Computed values

Q: What does GGA-PBE give for MnCoIn2 in P4/mmm, no. 123?
A: The density of states within about 0.4 eV of the Fermi energy is 0.995 states/eV per atom, the DOS spin polarization near E_F is -50.88 % and the highest spin moment of any atom is 3.275 μ_B.

Q: What does optB86b-vdW give for TaNb2Cr3N6 in P31m?
A: The density of states within about 0.4 eV of the Fermi energy is 0.591 states/eV per atom, the DOS spin polarization near E_F is 1.41 % and the highest spin moment of any atom is 1.734 μ_B.

Task: estimate the AM05 result for a neutral Mo self-interstitial in cubic molybdenum trioxide (32 atoms per supercell).
Answer: density of states within about 0.4 eV of the Fermi energy 0.384 states/eV per atom

Task: estimate the GGA-PBE result for neutral antisite Si on the C sublattice (site 3 of 3) in GeSi3C3Sn in P3m1, no. 156 (32 atoms per supercell).
Answer: density of states within about 0.4 eV of the Fermi energy 0.138 states/eV per atom

Task: estimate the PBE+D3(BJ) result for WMoTe4 in P2_1/m, no. 11.
Answer: density of states within about 0.4 eV of the Fermi energy 0.334 states/eV per atom

Q: What does r²SCAN give for a neutral Si vacancy (site 2 of 4) in PbGeSi4 in P3m1, no. 156 (24 atoms per supercell)?
A: The density of states within about 0.4 eV of the Fermi energy is 0.211 states/eV per atom.

Q: What does PBE+D3(BJ) give for Nb2SSe3 in P3m1, no. 156 (remark: doubtful)?
A: The density of states within about 0.4 eV of the Fermi energy is 0.703 states/eV per atom.

Q: What does vdW-DF-cx give for HfC (hafnium carbide) in I4/mmm, no. 139 (ε_biaxial = +0.5%, strain plane (001)) (remark: doubtful)?
A: The density of states within about 0.4 eV of the Fermi energy is 0.141 states/eV per atom.